{"formula": "ordered NbW0.5Mo0.5Se4", "sg": "Pmm2", "case": "ε_[100] = +2.25%, uniaxial", "xc": "r2SCAN+rVV10", "calculated band gap E_g [eV]": 0.00}
{"formula": "Sr2NiAu", "sg": "P6_3/mmc", "xc": "optB86b-vdW", "calculated band gap E_g [eV]": 0.00}
{"formula": "Sc2SeTe2", "sg": "R-3m", "case": "biaxially strained by +2.4% in the (0001) plane", "xc": "r2SCAN+rVV10", "calculated band gap E_g [eV]": 0.61}
{"formula": "C6H8As2", "sg": "P2_1/c", "case": "8 GPa", "xc": "HSE06+D3(BJ)", "calculated band gap E_g [eV]": 1.39}
{"formula": "AgInSnTe4", "sg": "I-4", "xc": "GW (G0W0@r2SCAN)", "calculated band gap E_g [eV]": 1.47}
{"formula": "MoCl6", "sg": "P-31m", "xc": "r2SCAN+SOC", "calculated band gap E_g [eV]": 1.12}
{"formula": "RbInBiH", "sg": "P3m1", "xc": "DFT-HSE06", "calculated band gap E_g [eV]": 0.43}
{"formula": "L12 trinickel silicide", "case": "[110]–[001] shear strain: +1.2%", "xc": "DFT-HSE06", "calculated band gap E_g [eV]": 0.00, "expt.": "unstrained Ni3Si (Pm-3m): band gap 0 eV (metallic, no gap)"}